Relaxed structures from a DFT study of W on Ge's site at the 30° Shockley partial in Ge (Fd-3m)

They can include metastable forms and reference structures, such as a clean host or a free molecule. Learned potentials proposed many of the starting structures, and made any amorphous part.

The defect in the dipole's cell (Ge575W), relaxed in r2SCAN:
576
Lattice="21.4749 -19.7064 0.976 20.3655 19.7064 -0.8394 0 0 16.0607" pbc="T T T"
Ge 12.512 9.417 -0.335
Ge 28.776 10.253 -0.277
Ge 17.228 6.145 -0.159
Ge 26.503 6.961 -0.177
Ge 26.477 9.411 -0.193
Ge 14.85 10.233 -0.218
Ge 14.871 12.705 -0.204
Ge 17.285 3.687 -0.086
Ge 24.263 3.684 -0.06
Ge 24.198 6.138 -0.126
Ge 19.55 6.959 -0.129
Ge 19.527 9.417 -0.149
Ge 21.847 10.234 -0.144
Ge 21.851 12.693 -0.118
Ge 17.211 13.516 -0.131
Ge 24.166 13.513 -0.144
Ge 17.266 15.98 -0.062
Ge 24.2 15.97 -0.08
Ge 21.959 2.861 -0.038
Ge 19.608 16.807 -0.03
Ge 19.767 -0.412 0.099
Ge 26.93 -0.382 0.117
Ge 15.204 0.405 0.08
Ge 22.07 0.406 0.085
Ge 19.901 -2.866 0.2
Ge 12.938 -0.428 0.158
Ge 29.318 0.44 0.153
Ge 12.973 -2.898 0.289
Ge 26.929 -2.841 0.295
Ge 29.314 -6.971 0.431
Ge 10.748 -6.297 0.46
Ge 31.638 -6.13 0.529
Ge 10.742 -3.891 0.459
Ge 31.623 -3.649 0.478
Ge 8.412 -7.022 0.585
Ge 6.138 -2.895 0.7
Ge 33.981 -2.902 0.75
Ge 6.196 -0.409 0.874
Ge 3.937 0.428 0.971
Ge 33.908 -0.464 1.056
Ge 41.264 -0.427 1.113
Ge 38.975 0.428 1.14
Ge 4.228 2.885 1.2
Ge 6.599 3.685 1.281
Ge 6.645 6.151 1.37
Ge 34.571 3.8 1.455
Ge 34.591 6.239 1.52
Ge 32.289 2.905 1.625
Ge 8.995 6.934 1.583
Ge 11.343 10.26 1.645
Ge 29.967 7.006 1.676
Ge 29.95 9.447 1.7
Ge 9.597 -0.65 1.793
Ge 11.437 2.809 1.756
Ge 13.758 3.669 1.837
Ge 13.714 6.134 1.75
Ge 27.678 6.147 1.817
Ge 16.042 6.958 1.831
Ge 16.028 9.423 1.804
Ge 25.317 10.227 1.822
Ge 25.314 12.677 1.844
Ge 18.468 2.864 1.946
Ge 25.445 2.863 1.946
Ge 27.742 3.691 1.877
Ge 20.72 6.137 1.889
Ge 23.033 6.954 1.88
Ge 23.005 9.409 1.861
Ge 18.357 10.237 1.854
Ge 18.37 12.7 1.879
Ge 20.697 13.517 1.898
Ge 25.6 0.407 2.044
Ge 20.782 3.681 1.954
Ge 20.744 15.976 1.968
Ge 23.068 16.805 1.952
Ge 16.298 -0.417 2.14
Ge 23.289 -0.413 2.079
Ge 11.749 0.383 2.137
Ge 18.6 0.41 2.101
Ge 18.752 -16.806 2.186
Ge 21.081 -15.98 2.169
Ge 21.137 -13.519 2.246
Ge 21.083 -3.683 2.216
Ge 16.428 -2.872 2.229
Ge 23.398 -2.867 2.225
Ge 16.533 -12.67 2.294
Ge 23.466 -12.701 2.263
Ge 16.532 -10.222 2.327
Ge 23.489 -10.236 2.298
Ge 18.843 -9.408 2.29
Ge 25.821 -9.418 2.347
Ge 18.822 -6.955 2.28
Ge 25.824 -6.946 2.332
Ge 14.176 -6.159 2.347
Ge 21.136 -6.139 2.272
Ge 14.134 -3.706 2.294
Ge 28.152 -3.627 2.335
Ge 30.711 -0.241 2.274
Ge 28.158 -6.111 2.413
Ge 9.581 -3.006 2.433
Ge 30.491 -2.734 2.44
Ge 30.489 -10.287 2.515
Ge 11.898 -9.452 2.456
Ge 11.884 -7.014 2.48
Ge 32.825 -6.962 2.575
Ge 7.255 -6.216 2.611
Ge 7.275 -3.777 2.653
Ge 35.166 -6.151 2.755
Ge 35.184 -3.669 2.806
Ge 7.571 0.375 2.798
Ge 37.554 -2.901 2.917
W 32.981 0.891 2.854
Ge 2.819 -0.428 2.972
Ge 0.534 0.42 3.026
Ge 37.761 -0.429 3.098
Ge 35.491 0.491 3.25
Ge 7.8 2.822 3.271
Ge 35.653 2.979 3.477
Ge 10.176 6.077 3.628
Ge 33.429 7.013 3.558
Ge 10.173 3.581 3.688
Ge 31.126 3.805 3.663
Ge 31.11 6.237 3.675
Ge 12.512 6.934 3.73
Ge 12.513 9.418 3.682
Ge 28.791 10.239 3.733
Ge 26.515 6.965 3.83
Ge 26.483 9.416 3.818
Ge 14.846 10.248 3.792
Ge 14.858 12.726 3.808
Ge 14.956 2.854 3.889
Ge 28.881 2.867 3.897
Ge 17.279 3.679 3.93
Ge 24.269 3.682 3.944
Ge 17.222 6.139 3.856
Ge 24.208 6.138 3.885
Ge 19.546 6.955 3.886
Ge 19.526 9.415 3.863
Ge 21.847 10.234 3.869
Ge 21.858 12.694 3.893
Ge 17.2 13.527 3.881
Ge 24.177 13.513 3.867
Ge 24.221 15.973 3.929
Ge 29.012 0.396 3.999
Ge 21.965 2.862 3.971
Ge 17.243 15.993 3.956
Ge 19.584 16.811 3.982
Ge 19.813 -0.411 4.098
Ge 26.715 -0.413 4.091
Ge 15.083 0.402 4.127
Ge 22.115 0.408 4.078
Ge 22.214 -16.815 4.165
Ge 17.629 -15.962 4.225
Ge 24.555 -15.987 4.191
Ge 17.603 -3.691 4.237
Ge 19.908 -2.867 4.211
Ge 12.773 -0.453 4.235
Ge 17.665 -13.505 4.289
Ge 24.617 -13.525 4.273
Ge 19.985 -12.693 4.264
Ge 26.957 -12.716 4.342
Ge 19.996 -10.234 4.296
Ge 15.368 -9.418 4.347
Ge 22.317 -9.421 4.302
Ge 15.349 -6.967 4.342
Ge 22.301 -6.962 4.289
Ge 17.656 -6.145 4.289
Ge 24.624 -6.15 4.32
Ge 24.578 -3.691 4.255
Ge 12.975 -2.9 4.31
Ge 26.896 -2.864 4.295
Ge 13.068 -10.261 4.43
Ge 26.985 -10.246 4.369
Ge 29.334 -6.952 4.448
Ge 29.324 -9.436 4.493
Ge 10.701 -6.168 4.484
Ge 10.685 -3.705 4.49
Ge 31.677 -3.621 4.488
Ge 8.409 -7.02 4.6
Ge 31.672 -6.11 4.557
Ge 6.181 -2.926 4.705
Ge 6.393 -0.459 4.819
Ge 34.052 -2.876 4.852
Ge 4.09 0.408 4.933
Ge 41.164 -0.419 5.129
Ge 34.353 -0.445 5.247
Ge 38.855 0.429 5.191
Ge 32.128 0.546 5.218
Ge 4.251 2.876 5.201
Ge 6.614 3.678 5.275
Ge 6.655 6.148 5.373
Ge 34.556 3.817 5.52
Ge 32.276 2.974 5.642
Ge 34.574 6.246 5.562
Ge 9.002 6.935 5.593
Ge 29.966 6.996 5.722
Ge 29.949 9.44 5.728
Ge 11.346 10.261 5.663
Ge 11.408 2.791 5.786
Ge 13.704 6.121 5.77
Ge 27.669 6.154 5.837
Ge 16.036 6.952 5.843
Ge 16.025 9.421 5.812
Ge 25.316 10.223 5.836
Ge 13.743 3.65 5.857
Ge 27.715 3.701 5.89
Ge 20.723 6.137 5.9
Ge 23.036 6.953 5.889
Ge 23.005 9.407 5.873
Ge 18.356 10.235 5.864
Ge 18.372 12.699 5.884
Ge 25.309 12.673 5.863
Ge 20.7 13.518 5.904
Ge 18.474 2.863 5.956
Ge 25.425 2.864 5.966
Ge 20.785 3.68 5.964
Ge 20.748 15.979 5.969
Ge 23.075 16.808 5.952
Ge 16.335 -0.419 6.106
Ge 23.257 -0.416 6.117
Ge 30.103 -0.439 6.092
Ge 18.628 0.409 6.082
Ge 25.556 0.41 6.093
Ge 18.738 -16.81 6.211
Ge 21.07 -15.985 6.187
Ge 21.077 -3.686 6.234
Ge 16.433 -2.875 6.235
Ge 23.39 -2.871 6.241
Ge 21.127 -13.524 6.263
Ge 16.524 -12.674 6.316
Ge 23.455 -12.705 6.281
Ge 16.526 -10.225 6.346
Ge 23.478 -10.243 6.314
Ge 18.839 -9.412 6.31
Ge 18.816 -6.958 6.301
Ge 25.8 -6.97 6.345
Ge 21.13 -6.143 6.29
Ge 14.139 -3.71 6.314
Ge 28.088 -3.688 6.348
Ge 11.581 0.357 6.26
Ge 11.897 -9.46 6.441
Ge 25.809 -9.433 6.365
Ge 11.888 -7.023 6.441
Ge 14.181 -6.164 6.354
Ge 28.13 -6.154 6.427
Ge 30.423 -2.861 6.435
Ge 30.493 -10.285 6.53
Ge 32.836 -6.961 6.602
Ge 7.248 -6.222 6.63
Ge 9.55 -2.997 6.581
Ge 7.254 -3.786 6.7
Ge 35.178 -6.164 6.798
Ge 35.222 -3.691 6.878
Ge 2.868 -0.422 6.913
Ge 7.392 0.413 6.919
Ge 37.574 -2.885 6.959
Ge 0.572 0.42 6.976
Ge 37.702 -0.411 7.204
Ge 9.531 -0.645 7.255
Ge 35.408 0.494 7.336
Ge 7.764 2.845 7.303
Ge 35.655 2.953 7.488
Ge 10.167 6.081 7.646
Ge 33.422 7.035 7.594
Ge 10.155 3.588 7.709
Ge 31.144 3.72 7.72
Ge 31.131 6.179 7.708
Ge 12.508 6.932 7.746
Ge 12.516 9.414 7.697
Ge 28.777 10.247 7.743
Ge 26.503 6.962 7.85
Ge 26.476 9.412 7.835
Ge 14.854 10.231 7.811
Ge 14.879 12.701 7.828
Ge 14.973 2.852 7.901
Ge 28.863 2.897 7.908
Ge 17.288 3.685 7.941
Ge 17.23 6.143 7.867
Ge 24.197 6.138 7.902
Ge 19.552 6.958 7.899
Ge 19.527 9.417 7.877
Ge 21.848 10.234 7.883
Ge 21.85 12.693 7.907
Ge 17.217 13.517 7.895
Ge 24.166 13.513 7.882
Ge 24.199 15.971 7.945
Ge 21.954 2.86 7.989
Ge 24.256 3.683 7.966
Ge 17.277 15.979 7.968
Ge 19.616 16.808 7.996
Ge 19.767 -0.414 8.125
Ge 26.726 -0.417 8.118
Ge 15.21 0.404 8.111
Ge 22.071 0.405 8.107
Ge 29.008 0.447 8.083
Ge 22.226 -16.817 8.171
Ge 17.617 -15.967 8.245
Ge 24.567 -15.991 8.193
Ge 19.899 -2.868 8.229
Ge 12.941 -0.428 8.189
Ge 17.66 -13.51 8.31
Ge 24.622 -13.53 8.281
Ge 19.98 -12.697 8.281
Ge 19.995 -10.239 8.312
Ge 22.315 -9.423 8.319
Ge 22.299 -6.964 8.305
Ge 24.622 -6.152 8.337
Ge 17.645 -6.143 8.307
Ge 17.594 -3.688 8.254
Ge 24.569 -3.692 8.273
Ge 12.974 -2.899 8.319
Ge 26.889 -2.871 8.319
Ge 26.964 -12.727 8.351
Ge 26.985 -10.255 8.383
Ge 15.361 -9.419 8.367
Ge 15.337 -6.969 8.361
Ge 13.047 -10.228 8.454
Ge 29.323 -9.441 8.509
Ge 29.326 -6.958 8.466
Ge 10.749 -6.299 8.489
Ge 10.742 -3.892 8.489
Ge 31.663 -3.611 8.522
Ge 8.412 -7.025 8.61
Ge 31.663 -6.105 8.57
Ge 6.136 -2.895 8.725
Ge 34.035 -2.832 8.881
Ge 6.192 -0.409 8.893
Ge 3.932 0.429 8.987
Ge 41.277 -0.425 9.117
Ge 38.992 0.425 9.167
Ge 4.228 2.885 9.227
Ge 6.599 3.684 9.31
Ge 34.241 -0.379 9.351
Ge 6.646 6.151 9.399
Ge 34.555 3.784 9.541
Ge 34.582 6.222 9.573
Ge 8.996 6.934 9.613
Ge 29.955 7.022 9.714
Ge 29.943 9.46 9.73
Ge 11.348 10.26 9.675
Ge 9.594 -0.65 9.821
Ge 11.437 2.809 9.785
Ge 32.255 3.002 9.76
Ge 13.716 6.13 9.78
Ge 16.034 9.414 9.83
Ge 13.76 3.666 9.867
Ge 27.713 3.705 9.924
Ge 20.721 6.137 9.919
Ge 27.668 6.159 9.853
Ge 16.046 6.952 9.858
Ge 23.035 6.954 9.911
Ge 23.005 9.409 9.89
Ge 18.361 10.234 9.881
Ge 25.317 10.227 9.852
Ge 18.376 12.696 9.905
Ge 25.312 12.678 9.872
Ge 20.701 13.516 9.926
Ge 18.47 2.863 9.977
Ge 25.422 2.866 9.981
Ge 20.783 3.68 9.986
Ge 20.752 15.975 9.996
Ge 23.074 16.805 9.979
Ge 23.253 -0.417 10.125
Ge 30.088 -0.397 10.133
Ge 18.612 0.41 10.136
Ge 25.545 0.411 10.106
Ge 18.764 -16.811 10.217
Ge 21.086 -15.983 10.196
Ge 21.074 -3.688 10.249
Ge 16.306 -0.416 10.173
Ge 11.747 0.382 10.166
Ge 21.137 -13.524 10.275
Ge 16.524 -12.678 10.336
Ge 23.464 -12.708 10.293
Ge 23.481 -10.246 10.328
Ge 18.838 -9.414 10.323
Ge 18.816 -6.96 10.313
Ge 21.129 -6.144 10.304
Ge 14.135 -3.704 10.325
Ge 16.431 -2.872 10.261
Ge 23.386 -2.872 10.26
Ge 16.526 -10.228 10.362
Ge 25.81 -9.434 10.378
Ge 25.799 -6.971 10.361
Ge 14.177 -6.158 10.378
Ge 28.128 -6.151 10.445
Ge 28.085 -3.686 10.37
Ge 32.24 0.645 10.403
Ge 30.492 -10.286 10.546
Ge 11.895 -9.447 10.493
Ge 11.883 -7.01 10.513
Ge 9.579 -3.006 10.461
Ge 30.405 -2.83 10.456
Ge 32.842 -6.961 10.609
Ge 7.254 -6.216 10.636
Ge 7.273 -3.777 10.679
Ge 35.19 -6.168 10.797
Ge 7.563 0.374 10.825
Ge 35.236 -3.698 10.866
Ge 37.604 -2.897 10.958
Ge 2.828 -0.428 10.991
Ge 0.546 0.418 11.044
Ge 37.892 -0.437 11.168
Ge 35.642 0.408 11.262
Ge 7.797 2.82 11.3
Ge 35.702 2.891 11.479
Ge 33.432 7.021 11.603
Ge 10.171 3.578 11.718
Ge 31.104 3.891 11.733
Ge 10.175 6.074 11.657
Ge 31.096 6.298 11.727
Ge 12.515 9.412 11.711
Ge 12.512 6.929 11.759
Ge 14.854 10.227 11.822
Ge 28.787 10.249 11.765
Ge 14.876 12.695 11.837
Ge 14.957 2.854 11.92
Ge 28.878 2.893 11.928
Ge 17.224 6.138 11.887
Ge 24.206 6.139 11.921
Ge 19.547 6.956 11.917
Ge 26.511 6.968 11.871
Ge 19.527 9.416 11.894
Ge 26.48 9.42 11.853
Ge 21.848 10.234 11.901
Ge 21.858 12.694 11.924
Ge 17.212 13.511 11.915
Ge 24.177 13.514 11.898
Ge 21.964 2.863 12.008
Ge 17.281 3.678 11.962
Ge 24.267 3.683 11.988
Ge 17.268 15.972 11.988
Ge 24.221 15.973 11.96
Ge 19.604 16.806 12.016
Ge 19.818 -0.409 12.144
Ge 22.122 0.41 12.139
Ge 28.932 0.425 12.122
Ge 22.219 -16.817 12.194
Ge 17.636 -15.973 12.25
Ge 24.558 -15.988 12.221
Ge 19.909 -2.865 12.247
Ge 26.666 -0.411 12.159
Ge 15.084 0.403 12.157
Ge 17.673 -13.516 12.32
Ge 24.619 -13.526 12.303
Ge 19.988 -12.697 12.293
Ge 19.996 -10.238 12.326
Ge 22.316 -9.423 12.332
Ge 22.297 -6.964 12.321
Ge 17.657 -6.143 12.322
Ge 17.604 -3.689 12.27
Ge 24.569 -3.693 12.29
Ge 12.974 -2.898 12.34
Ge 26.883 -2.864 12.339
Ge 12.772 -0.452 12.264
Ge 26.959 -12.717 12.372
Ge 26.986 -10.247 12.4
Ge 15.37 -9.412 12.381
Ge 15.35 -6.963 12.374
Ge 24.619 -6.152 12.352
Ge 13.071 -10.254 12.466
Ge 29.325 -9.437 12.524
Ge 29.335 -6.953 12.478
Ge 10.698 -6.162 12.514
Ge 10.682 -3.701 12.52
Ge 31.686 -3.607 12.521
Ge 8.405 -7.012 12.63
Ge 31.673 -6.101 12.574
Ge 6.181 -2.927 12.735
Ge 34.078 -2.853 12.866
Ge 6.388 -0.46 12.851
Ge 4.083 0.406 12.966
Ge 32.334 0.629 12.97
Ge 41.234 -0.428 13.176
Ge 38.958 0.419 13.229
Ge 4.249 2.875 13.234
Ge 34.482 -0.422 13.253
Ge 6.612 3.676 13.306
Ge 6.654 6.146 13.404
Ge 34.594 3.775 13.514
Ge 32.302 2.99 13.629
Ge 34.599 6.216 13.579
Ge 9.001 6.933 13.623
Ge 11.344 10.26 13.687
Ge 11.406 2.791 13.816
Ge 13.704 6.121 13.801
Ge 29.956 7.033 13.769
Ge 16.027 9.415 13.847
Ge 29.944 9.466 13.766
Ge 13.742 3.65 13.887
Ge 27.727 3.699 13.94
Ge 20.721 6.138 13.933
Ge 27.673 6.155 13.876
Ge 16.036 6.949 13.877
Ge 23.034 6.955 13.924
Ge 23.004 9.409 13.906
Ge 18.358 10.231 13.898
Ge 25.315 10.225 13.871
Ge 18.375 12.694 13.922
Ge 25.308 12.674 13.896
Ge 20.702 13.516 13.94
Ge 18.473 2.865 13.991
Ge 25.437 2.864 14.006
Ge 20.785 3.682 14
Ge 20.753 15.975 14.007
Ge 23.079 16.808 13.989
Ge 16.333 -0.417 14.138
Ge 30.313 -0.343 14.055
Ge 18.625 0.411 14.119
Ge 18.758 -16.816 14.236
Ge 21.08 -15.982 14.218
Ge 23.288 -0.41 14.183
Ge 25.601 0.413 14.193
Ge 21.135 -13.522 14.293
Ge 16.535 -12.673 14.341
Ge 23.461 -12.7 14.311
Ge 23.483 -10.238 14.344
Ge 18.844 -9.409 14.34
Ge 18.821 -6.955 14.333
Ge 21.135 -6.139 14.324
Ge 14.139 -3.706 14.345
Ge 21.083 -3.682 14.269
Ge 16.433 -2.872 14.267
Ge 23.398 -2.866 14.282
Ge 11.578 0.357 14.29
Ge 16.532 -10.224 14.376
Ge 25.814 -9.425 14.395
Ge 25.81 -6.959 14.374
Ge 14.181 -6.159 14.385
Ge 28.112 -3.661 14.377
Ge 30.442 -2.802 14.448
Ge 11.896 -9.448 14.472
Ge 11.887 -7.014 14.471
Ge 28.14 -6.135 14.453
Ge 30.492 -10.288 14.559
Ge 32.832 -6.962 14.624
Ge 9.548 -2.995 14.613
Ge 7.247 -6.221 14.664
Ge 7.253 -3.784 14.733
Ge 35.184 -6.187 14.809
Ge 35.232 -3.726 14.865
Ge 37.586 -2.899 14.976
Ge 2.88 -0.424 14.963
Ge 0.589 0.416 15.033
Ge 7.387 0.412 14.953
Ge 37.774 -0.431 15.212
Ge 9.528 -0.644 15.287
Ge 7.762 2.844 15.334
Ge 35.481 0.402 15.374
Ge 35.671 2.881 15.492
Ge 33.438 7.04 15.599
Ge 10.154 3.588 15.74
Ge 31.171 3.739 15.705
Ge 10.166 6.081 15.677
Ge 31.149 6.191 15.72
Ge 12.506 6.934 15.776
Ge 14.97 2.853 15.932
Ge 28.913 2.863 15.934
Ge 22.226 -16.818 16.206
Ge 24.566 -15.992 16.228
Ge 17.613 -15.98 16.264
Ge 17.665 -13.519 16.333
Ge 24.621 -13.531 16.312
Ge 19.983 -12.697 16.309
Ge 20.001 -10.236 16.342
Ge 22.322 -9.415 16.349
Ge 22.314 -6.954 16.336
Ge 17.647 -6.139 16.337
Ge 17.596 -3.685 16.285
Ge 24.601 -3.672 16.305
Ge 26.961 -12.73 16.383
Ge 26.982 -10.259 16.413
Ge 15.367 -9.413 16.393
Ge 15.34 -6.964 16.389
Ge 24.64 -6.135 16.368
Ge 13.056 -10.224 16.473
Ge 29.315 -9.45 16.538
